Computed values

NH3* → NH2* + H* on Ir(111) at an hfac precoverage of 1.9 nm⁻², 1.61 nm² cell, hfac: hexafluoroacetylacetonate by rev-vdW-DF2 (remark: this method missed its lab check on clean surfaces' barriers) => forward barrier Ea,fwd, referenced to the adsorbed reactant 1.59 eV
splitting of surface-bound HCOOH into surface-bound HCOO and one hydrogen adatom on rhodium (111) precovered with methylcyclopentadienyl at an areal density of 1.9 nm⁻², surface cell area 1.57 nm² by harmonic transition-state theory on optB88-vdW//rev-vdW-DF2 (remark: the same calculation in rev-vdW-DF2 missed its lab check on clean surfaces' barriers) => log10 of the rate constant of the forward reaction in s⁻¹ at 200 °C 12.5, log10 of the rate constant of the forward reaction in s⁻¹ at 300 °C 12.6, log10 of the rate constant of the forward reaction in s⁻¹ at 400 °C 12.7, log10(k_rev/s⁻¹) at 300 °C, per site at unit coverages 5.4
reaction CH* → C* + H* on Co/Si-terminated CoSi(100) precovered with 15.4 Si per nm², surface cell area 1.17 nm² by rev-vdW-DF2 (remark: this method missed its lab check on clean surfaces' barriers) => forward barrier Ea,fwd, referenced to the adsorbed reactant 2.10 eV, TS energy shift, covered minus clean surface, gas-referenced -0.61 eV
vacancy-compensated N-doped Hf0.5Zr0.5O2 (monoclinic, P21/c) with 3.12% N on anion sites and 1.56% vacancies on O sites, -2% biaxial strain relative to the polar phase's (111) plane, lowest-energy orientation for this phase, one Hf16Zr16O61N2 SQS cell by DFT-PBEsol (remark: not checked against measurements; the monoclinic phase is strongly distorted) => ΔE relative to the polar Pca2_1 film -2.7 meV per formula unit
magnesia [Fm-3m, No. 225], vacancy–Sc defect pair (VO–ScMg), charge 0, spin 1/2, about C2v symmetry, nucleus: Mg with 5 O at 2.07 to 2.14 Å, 2.93 Å from the atom with the most spin, mean of 2 alike by PBEsol on HSE06 geometries => ²⁵Mg quadrupolar coupling constant CQ -3.28 MHz, Voronoi spin population of the atom 0.088 electrons
the reactant complex of the gas-phase abstraction Sb(N(CH3)2)3 + Cl → Sb(CH3NCH2)(N(CH3)2)2 + HCl, doublet by ωB97X-D3(BJ) => entropy change from the isolated reactants at 298 K and 1 bar -99.5 J/(mol K), Sb–Cl bond length (additional bond between the reactants) 2.43 angstrom, order of the additional antimony-chlorine bond between the two reacting species from Mayer analysis 0.88, net charge of the first reactant fragment from Hirshfeld population analysis 0.28 e, total spin population on the atoms of the first reactant 1.00
amorphous Ga-Zn oxide (Ga:Zn = 1:5), O atom (neighbours Ga at 1.85 Å (which has 4 O), Zn at 1.91 Å (4 O), Zn at 1.98 Å (3 O); 2.44 Å from the defect) at an O vacancy (charge 0; the missing O was bonded to 1 Ga and 3 Zn; nearest metals Zn at 1.3 Å, Zn at 1.6 Å, Zn at 1.8 Å, Ga at 2.3 Å and Zn at 3.3 Å) by r2SCAN with a full core hole (remark: such values missed their lab check; a learned potential made the glass) => O K-edge XAS onset shift vs. the same atom in the defect-free structure -0.33 eV, defect-induced shift of the same atom's O K-edge absorption centroid 0.06 eV
amorphous Ga-Zn mixed oxide with a molar Ga-to-Zn ratio of 1:1, O atom (bonded to 2 Ga and 1 Zn; 2.91 Å from the defect) at an O vacancy (charge 0; the missing O was bonded to 2 Ga and 1 Zn; nearest metals Zn at 1.5 Å, Ga at 1.6 Å, Ga at 2.5 Å, Zn at 3.0 Å and Ga at 3.3 Å) by DFT-r2SCAN (remark: such values missed their lab check; a learned potential made the glass) => C_Q(¹⁷O) 4.48 MHz, electric-field-gradient (EFG) asymmetry η 0.76
purple gold [Fm-3m, No. 225] by DFT-r2SCAN => bulk modulus B 118 GPa
rutile magnesium difluoride, Ag in an interstitial position (Ag_i) by DD-RSH-CAM (remark: a lower state may be missing; the carriers may be the host's own; a charge may not be stable; a further charge may be stable; the guest may have taken a host atom's site; this method missed its lab check) => most positive stable charge state 3 e
zincblende gallium(III) arsenide, H–vacancy defect pair (H_i–V_As), total spin moment of 1 μB in the -1 charge state and 0 μB in the -2 charge state by HSE06 + one-dimensional multiphonon theory (remark: one charge is never the lowest (negative U); the same atoms are lower as another defect; one vibration describes it poorly; such values missed their lab check badly, and real capture can be far faster) => direct NMP electron capture cross section, 300 K, charge state -1 1.7e-18 cm², direct NMP electron capture cross section, 150 K, charge state -1 1.3e-20 cm², direct NMP electron capture cross section, 450 K, charge state -1 7.7e-18 cm², direct multiphonon rate coefficient for electron capture at T = 300 K into the defect with initial charge q = -1 7.9e-11 cm³/s, apparent activation energy for thermally activated electron capture, from σn(T) near 300 K, capture at charge -1 0.12 eV
gas-phase abstraction reaction of Ta(CH3O)5 with OH to give Ta(CH3O)4(HCHO) and H2O by ωB97X-D3(BJ) => reacting C-H bond length in reactant 1 1.10 angstrom, C–H Mayer bond order in the first reactant (reacting bond) 0.96, Hirshfeld charge of Ta in the first reactant 0.87 e, Hirshfeld partial charge on C at the reaction center of the first reactant -0.03 e
the reaction SiH(CH3)3* → Si(CH3)3* + H* on Mo(110) precovered with 10.7 F per nm², 1.12 nm² cell by harmonic transition-state theory on rev-vdW-DF2 (remark: this method missed its lab check on clean surfaces' barriers; the layer rearranges into a higher form than its reference, and a lower one may exist; the layer has a lower arrangement that the search missed; may be too fast, as any rise to the separated fragments isn't counted) => log10 of the rate constant of the forward reaction in s⁻¹ at 200 °C 10.3, log10 of the rate constant of the forward reaction in s⁻¹ at 300 °C 10.6, log10 of the rate constant of the forward reaction in s⁻¹ at 400 °C 10.8
tetragonal (P42/nmc) ZrO2 with Al on 6.25% of the cation sites and compensating vacancies on 1.56% of the O sites, with the dopants filling adjacent cation planes in turn, normal to the polar phase's c axis, stress-free, Zr30Al2O63 cell by DFT (LDA) (remark: not checked against measurements) => tr(ε∞)/3 5.44
SiH2Cl2(ads) → SiH2Cl(ads) + Cl(ads) on Si-terminated NiSi2(111), CO-precovered at 7.8 nm⁻², surface cell area 1.15 nm² by harmonic transition-state theory on rev-vdW-DF2 (remark: this method missed its lab check on clean surfaces' barriers; the surface itself rearranges; the layer rearranges into a lower form than its reference; an adsorbed state may be short-lived; the layer has a lower arrangement that the search missed; counts from the reactant's rearranged layer; the top may be too high, as its layer is in a higher form than the reactant's; the layer is metastable) => log10 of the rate constant of the forward reaction in s⁻¹ at 200 °C 4.1, log10 of the rate constant of the forward reaction in s⁻¹ at 300 °C 5.5, log10 of the rate constant of the forward reaction in s⁻¹ at 400 °C 6.4
α-cristobalite SiO2(101) with 4.9 single silanols per nm², band of the C-C stretch of CH3 bonded to C (the lower in wavenumber of 2 such; 2 modes per cell) at the reacting site after the step O-SiMe3* + [AlMe2(OiPr)]2 → O-Al2Me3(OiPr)2* + SiMe4 (earlier: SiMe3(NMe2) binds at O-H and loses NMe2 as HNMe2), 1.6 nm² cell by rev-vdW-DF2 (remark: the product may have lower forms) => average length of the bonds undergoing the stretching vibration 1.520 angstrom
Sc2O3 glass, one Ar atom by transition-state theory on r2SCAN on r2SCAN+rVV10 geometries (remark: not checked against measurements; a learned potential made the glass; uncertain by an order of magnitude or more; a real film may be far more permeable; in some cells a lower path may be missing, or what the saddle joins is unconfirmed, or the top is approximate, as no saddle converged, or the gas only turns or shifts at the saddle) => log10 permeability in mol/(m s Pa) at 25 °C (dilute-gas limit, median of 5 cells) -102.0, log10 permeability in mol/(m s Pa) at 200 °C (dilute-gas limit, median of 5 cells) -69.6, log10 permeability in mol/(m s Pa) at 400 °C (dilute-gas limit, median of 5 cells) -53.2
h-boron nitride, O–O defect pair (ON–ON), at the measured lattice, charge -1, spin 1/2, about C1 symmetry, nucleus: O with 2 B at 1.40 to 1.41 Å, part of the defect, 1.41 Å from the atom with the most spin by PBEsol on HSE06 geometries => Fermi contact hyperfine coupling a_iso of ¹⁷O -7.74 MHz, ¹⁷O dipolar hyperfine coupling T (A∥ = a_iso + 2T) -13.4 MHz, electric quadrupole interaction constant eQV_zz/h of O-17 5.81 MHz, Voronoi spin population of the atom 0.075 electrons
SiHCl2/Si-terminated NbSi2(10-12) with an F precoverage of 16.3 nm⁻², surface cell area 1.53 nm² by rev-vdW-DF2 (remark: this method missed its lab check on clean surfaces; the surface itself rearranges; the layer rearranges into a higher form than its reference, and a lower one may exist; an adsorbed state may be short-lived; the layer has a lower arrangement that the search missed; may include a further rebuilding of the surface) => formation energy referenced to gas-phase HCl, SiH4 and H2 -0.67 eV, coverage-induced change in adsorption energy from the clean surface (positive if weaker) 1.81 eV
amorphous Ga-Zn mixed oxide with a molar Ga-to-Zn ratio of 2:1, O atom (bonded to 3 Ga; 3.93 Å from the defect) at an O vacancy (charge +2; the missing O was bonded to 2 Ga and 1 Zn; nearest metals Zn at 1.9 Å, Ga at 1.9 Å, Ga at 3.0 Å, Zn at 3.3 Å and Ga at 3.5 Å) by DFT-r2SCAN (remark: not checked against measurements; a learned potential made the glass; without the cell's charged background, about 0.2 eV higher per unit of positive charge; with the core hole its sign may differ) => initial-state ΔBE(O 1s) vs. the O mean in the defect-free film 0.17 eV, change in the atom's initial-state O 1s binding energy on introducing the defect 0.09 eV
gaseous Te(tBu)Cl, name: (tert-butyl)chlorotellurium by ωB97M-V//ωB97X-D3(BJ) => change in cation energy upon geometry optimization from the neutral structure -0.08 eV, ΔE for anion relaxation from the neutral equilibrium structure -1.15 eV
Au(111) with its terrace covered by 3.4 F per nm², etch step *AuF + *F → AuF2(g) (the Au is an adatom, and takes F from the terrace), 1.16 nm² surface cell by transition-state theory on RPBE//r2SCAN+rVV10 (remark: not checked against measurements; the products lie above the transition state) => log10 of the rate constant (s⁻¹) from an intermediate at 25 °C 8.6, log10 of the rate constant (s⁻¹) from an intermediate at 250 °C 10.4, log10 of the rate constant (s⁻¹) from an intermediate at 600 °C 11.3
V_O defect in the interface region of HfO2 on Si(001), 6.5 Å inside the amorphous HfO2 layer from interface 1, the top (001) Si face by DFT-HSE06 (remark: one site in one model; a lower structure may be missing; this method missed its lab check) => +2/+1 CTL with respect to the VBM of Si 0.87 eV
GaN(10-10), with one NH2 on each top Ga and one H on each top N, after adsorbing 6.1 HCl per nm², 0.99 nm² cell by r2SCAN+rVV10 => mean net atomic charge (Bader) before modification, surface N that gains 1 added H neighbors -1.31 e, mean net atomic charge (Bader) after modification, surface N with 1 added H neighbors -1.30 e